DFT results

| Formula | System | Method | Remark | Result |
|---|---|---|---|---|
| otherwise bare Si(001)-(2×1) strained +1.5% in plane | reaction SiH2Cl* → SiHCl* + H* (decomposition of an adsorbed fragment; the group's H moves to a surface Si atom that is two bonds from its site) at the two atoms of one dimer (Si-SiH2Cl and Si-Cl), 2.44 nm² surface cell | r2SCAN+rVV10 | this method missed its lab check on barriers; a bare dimer is flat rather than buckled in some state; a spin crossing wasn't calculated; on this stretched face a flat dimer may be lower; the reference surface relaxed to a lower form | activation barrier 0.90 eV |
| hydroxylated (101) surface of α-cristobalite SiO2, 4.9 OH nm⁻², all single silanols | reaction O-Ni(C5H5)* + HCOOH → O-Ni(O2CH)* + CpH (co-reactant's ligand exchange; following O-H* + NiCp2 → O-Ni(C5H5)* + CpH; the grafted Ni is bonded to one O of the surface), 1.63 nm² surface cell | rev-vdW-DF2//r2SCAN+rVV10 | r2SCAN+rVV10 missed its lab check on barriers; a barrierless path may exist; a higher saddle may lie on the way; a spin crossing wasn't calculated | activation barrier (from the adsorbed state) 0.61 eV; transition-state energy (relative to the separated reactants) -0.10 eV; reverse barrier (from the adsorbed products) 0.74 eV |
| bare InP(110) | etch step (*Br)(*P)InBr2 → the surface without it + InBr3(g) (InBr3 leaving; once the site has reacted with 3 Br2), 1.47 nm² cell | RPBE//r2SCAN+rVV10 | not checked against measurements; it's only for a move to another site; the saddle may be that of another motion | activation barrier 0.65 eV; reverse barrier (from an intermediate) 1.25 eV; overall barrier (largest rise from any state to a later one, desorption included) 0.97 eV |
| hydroxylated rutile SnO2(110) with 4.7 terminal and 4.7 bridging OH groups per nm² | reaction O-H* + Sn(NEtMe)4 → O-Sn(NEtMe)3* + HNEtMe (first ligand exchange), 1.29 nm² surface cell | RPBE//r2SCAN+rVV10 | r2SCAN+rVV10 missed its lab check on barriers; a barrierless path may exist; a lower path may exist; crowded by its periodic images; other bonds change too; sensitive to the slab's thickness | activation barrier (from the adsorbed state) 0.06 eV; transition-state energy (relative to the separated reactants) 0.82 eV; reverse barrier (from the adsorbed products) 0.38 eV |
| β-phase Si3N4(0001) with surface densities of 6.0 nm⁻² for chlorine and 6.0 nm⁻² for NH | etch step Cl2(g) → Cl (near the surface, with no covalent bond to it) + Cl (on the site's own Si), with the surface's Si-Cl parted, which frees Cl, where Cl isn't free, but shares its unpaired electron with Cl, 2.6 Å away (the first reaction of Cl2 near the Si-N back bond (to *N) of (*N)2(*NH)SiCl), 1.50 nm² surface cell | RPBE//r2SCAN+rVV10 | r2SCAN+rVV10 missed its lab check on barriers; a spin crossing wasn't calculated; another bond may react more easily; its electronic state is in doubt | activation barrier (from the adsorbed state) 3.66 eV; transition-state energy (relative to the separated reactants) 3.81 eV; reverse barrier 1.11 eV; overall barrier (largest rise from any state to a later one) 3.81 eV |
| otherwise bare InN(11-20) | reaction H2O(g) + CH3* → OH* + CH4(g) (exchange with a surface group; the molecule's H atom bonds to the surface group's C atom, and the rest of the molecule stays on the surface) at a surface In atom, neighbouring N capped by H, 1.40 nm² simulation cell | RPBE//r2SCAN+rVV10 | not checked against measurements | activation barrier (from the adsorbed state) 1.26 eV; transition-state energy (relative to the separated reactants) 0.52 eV |
| hydroxylated bixbyite In2O3(111), with 3.4 bridging OH per nm² | reaction O-InCl2* + H2O → O-InCl(OH)* + HCl (co-reactant's ligand exchange; following O-H* + InCl3 → O-InCl2* + HCl; the grafted In is bonded to one O and one OH of the surface), 1.78 nm² cell | HSE06-D3(BJ)//r2SCAN+rVV10 | r2SCAN+rVV10 missed its lab check on barriers; a higher saddle may lie on the way; the saddle may be that of another motion | activation barrier (from the adsorbed state) 1.68 eV; transition-state energy (relative to the separated reactants) 0.67 eV; reverse barrier (from an intermediate) 0.15 eV; overall barrier (largest rise from any state to a later one, desorption included) 1.99 eV |
| GaAs(111)A-2×2, otherwise clean | reaction H2(g) + Cl* → H* + HCl(g) (exchange with a surface group; the molecule's H atom bonds to the surface group's Cl atom, and the rest of the molecule stays on the surface) at a surface Ga atom, neighbouring As capped by H, 1.66 nm² simulation cell | ωB97M-V//r2SCAN+rVV10 | not checked against measurements | activation barrier (largest rise from a minimum to a saddle) 1.16 eV; transition-state energy (relative to the separated reactants) 1.06 eV; reverse barrier (from an intermediate) 0.68 eV; overall barrier (largest rise from any state to a later one, desorption included) 1.27 eV |
| H-terminated GaN(0001)-(2×2) with N adatoms | reaction AlCl3(g) + H* → AlCl2* + HCl(g) (exchange with a surface group; the molecule's Cl atom bonds to the surface group's H atom, and the rest of the molecule stays on the surface) at a surface N adatom, 1.05 nm² surface cell | rev-vdW-DF2//r2SCAN+rVV10 | not checked against measurements; a lower path may exist; no saddle was found | activation barrier (from the adsorbed state) 3.34 eV |
| otherwise clean Si(111)2×2 with adatoms | reaction I* + H* → HI(g) (recombinative desorption) at an adatom and the nearest rest atom (Si-I and Ge-H), 1.54 nm² surface cell | HSE06-D3(BJ)//r2SCAN+rVV10 | r2SCAN+rVV10 missed its lab check on barriers; no saddle was found | activation barrier 2.43 eV |
| H12Si108 model of a-Si:H with 10% H | reaction Si-Si + H2S → Si-SH + H-Si of one molecule with one Si-Si bond, for a typical Si–Si bond of 2.36 Å, with 4 Si neighbors on the attacked atom and 4 on the leaving atom, whose other bonds make angles of 88°, 102° and 111° with this bond | PBE0-D3(BJ) on r2SCAN+rVV10 geometries | barely checked against measurements; a learned potential made the glass; other bonds change too; probably about 0.2 eV too low, to judge by coupled cluster on molecules; includes the molecule's move from another atom, where it may react more easily | activation barrier (from the molecule's lowest state beside the bond) 0.55 eV |
| hydroxylated monoclinic ZrO2(-111) surface with a bridging OH density of 4.5 nm⁻² | reaction O-H* + O-ZrBr3* → (O)2ZrBr2* + HBr (later ligand exchange; following O-H* + ZrBr4 → O-ZrBr3* + HBr; the grafted Zr is bonded to two O and one OH of the surface), 1.33 nm² surface cell | r2SCAN+rVV10 | this method missed its lab check on barriers; may be largely strain; the saddle may be that of another motion | activation barrier (from an intermediate) 2.06 eV; reverse barrier (from an intermediate) 1.58 eV; overall barrier (largest rise from any state to a later one, desorption included) 2.47 eV |
| otherwise bare GaSb(110) | reaction Ga(CH3)2* → GaCH3* + CH3* (decomposition of an adsorbed fragment; the group's CH3 moves to a surface Ga atom that is three or more bonds from its site, and its Ga atom bonds to a surface Sb atom that is two bonds from its site) at two bonded surface atoms (Ga-CH3 and Sb-Ga(CH3)2), 1.58 nm² surface cell | HSE06-D3(BJ)//r2SCAN+rVV10 | r2SCAN+rVV10 missed its lab check on barriers; a lower path may exist | activation barrier (from the start of the path) 1.00 eV; reverse barrier 0.32 eV |
| 4H-SiC(11-20), bare | etch step CHF3(g) → CF2 (on 1 C and 1 Si) + F (on 1 Si) + H (on 1 C) (CHF3 breaking its C-F bond), 1.07 nm² surface cell | r2SCAN+rVV10 | not checked against measurements; other bonds change too | activation barrier (from the adsorbed state) 0.18 eV; transition-state energy (relative to the separated reactants) -0.28 eV; reverse barrier 2.94 eV; overall barrier (largest rise from any state to a later one) 0.18 eV |
| otherwise adsorbate-free Ge(001)-(2×1) | reaction GeCl3* → GeCl2* + Cl* (decomposition of an adsorbed fragment; the group's Cl moves to a surface Ge atom that is two bonds from its site, and its Ge atom bonds to a surface Ge atom that is bonded to its site) at neighbouring atoms of two dimers in one row (Ge-GeCl3 and Ge-Cl), 2.56 nm² surface cell | HSE06-D3(BJ)//r2SCAN+rVV10 | r2SCAN+rVV10 missed its lab check on barriers; other bonds change too; the forward barrier counts from a state in which a bond has already changed; the surface rearranged as it relaxed | activation barrier (from the start of the path) 1.48 eV; reverse barrier 0.47 eV |
| amorphous Si40O70 (SiOₓ, x = 1.75) | reaction Si-Si + NH3 → Si-NH2 + H-Si of one molecule with one Si-Si bond, 3-bond average, typical sites | r2SCAN+rVV10 | barely checked against measurements; the glass is a bond-switching model; probably about 0.2 eV too low, to judge by coupled cluster on molecules; many such bonds gave no path; at some sites the search may have missed a lower form; at some sites it includes the molecule's move from another atom, where it may react more easily | activation barrier (from the molecule's lowest state beside the bond) 2.93 eV |